According to r2SCAN+D3(BJ), NaLiTa2O6 in R3 (R3 order with 23% unlike pairs) has a formation energy from the elements of -2.71 eV/atom.
At the PET-OMat-S (machine-learned potential) level, the strontium silver zinc phosphide Sr$_{3}$Ag$_{2}$Zn$_{2}$P$_{4}$ in P$\bar{3}$m1, trigonal shows a formation energy from the elements of -0.71 eV/atom.
According to DFT-HSE06, Pb3Zn3S2Se4 in Cm has a formation energy from the elements of -0.62 eV/atom.
At the r2SCAN+D3(BJ) level, Se$_{3}$SnTe$_{3}$Zr$_{2}$ in P3m1, trigonal (remark: doubtful: it includes the strain energy of another functional's geometry) shows a formation energy from the elements of -0.96 eV/atom.
According to WC, intermetallic TiMn$_{2}$Cd in P4/mmm, tetragonal (remark: doubtful) has a formation energy from the elements of 0.14 eV/atom.
According to DFT-PBEsol, intermetallic Sc$_{4}$IrCu$_{3}$ in P4/mmm, tetragonal has a formation energy from the elements of -0.45 eV/atom.
At the PET-OMat-S (machine-learned potential) level, the lithium chromium sulfide LiCrS$_{2}$ in C2/m, monoclinic shows a formation energy from the elements of -1.02 eV/atom.
At the PBE+U level, the europium lutetium tantalum oxide Eu$_{2}$LuTaO$_{6}$ in Fm$\bar{3}$m, cubic shows a formation energy from the elements of -3.58 eV/atom.
According to r2SCAN+rVV10, Pt3Zn4 in R-3m has a formation energy from the elements of -0.49 eV/atom.
According to DFT-PBEsol, intermetallic WPd$_{8}$ in I4/mmm, tetragonal has a formation energy from the elements of -0.14 eV/atom.
According to DFT (LDA), CoPt2Ni in P4/mmm (remark: doubtful: it includes the strain energy of another functional's geometry) has a formation energy from the elements of -0.06 eV/atom.
At the PET-OMAD-S (machine-learned potential) level, In2CdTe2 in P21/m shows a formation energy from the elements of -0.17 eV/atom.
According to DFT-r2SCAN, Ge$_{2}$O$_{4}$Sn in Pmc2$_{1}$, orthorhombic has a formation energy from the elements of -1.55 eV/atom.
According to PET-OMat-S (machine-learned potential), the indium zinc nitride In$_{2}$ZnN in Cmcm, orthorhombic has a formation energy from the elements of 0.28 eV/atom.
According to TM, HgCu5 in P-62m has a formation energy from the elements of 0.08 eV/atom.
At the DFT-PBEsol level, NbWCo6 in P-3m1 shows a formation energy from the elements of -0.19 eV/atom.
According to SCAN, Pb3TaHf2O9 in P-3m1 (remark: doubtful: it includes the strain energy of another functional's geometry) has a formation energy from the elements of -2.63 eV/atom.
At the DFT-PBEsol level, AgO$_{8}$S$_{2}$Y in C2/m, monoclinic shows a formation energy from the elements of -1.82 eV/atom.
According to RPA@r2SCAN, intermetallic Ti$_{2}$TaAl$_{3}$ in Cmmm, orthorhombic has a formation energy from the elements of -0.36 eV/atom.
According to DFT-r2SCAN, AgCd$_{4}$Cu$_{3}$Hf$_{4}$Mg$_{4}$ in P$\bar{4}$3m, cubic has a formation energy from the elements of -0.02 eV/atom.
According to vdW-DF, intermetallic Ru$_{4}$CoNi$_{3}$ in Imm2, orthorhombic (remark: doubtful: it includes the strain energy of another functional's geometry) has a formation energy from the elements of 0.20 eV/atom.
According to rSCAN, the rubidium magnesium cadmium fluoride Rb$_{2}$MgCdF$_{6}$ in Fm$\bar{3}$m, cubic (remark: doubtful: it includes the strain energy of another functional's geometry) has a formation energy from the elements of -3.13 eV/atom.
According to DFT-r2SCAN, La$_{2}$SbTe in Imma, orthorhombic has a formation energy from the elements of -1.73 eV/atom.
According to rev-vdW-DF2, AgP$_{2}$S$_{6}$V in P2/c, monoclinic has a formation energy from the elements of -0.48 eV/atom.